Calculated properties

formula	space group	system	functional	specific surface energy [J m-2]
ordered Hg0.5Mg0.5Te	R3m	(11-20) slab, slab thickness = 4.6 Å	DFT (r2SCAN)	0.2